Calculations on SrBe2P2 (space group I4/mmm) with MACE-MPA-0 (machine-learned potential) yield a mean atomic volume of 17.0 Å^3/atom.

Calculations on CdPbSSe (space group P-6m2) with PBEsol+U yield a mean atomic volume of 24.1 Å^3/atom.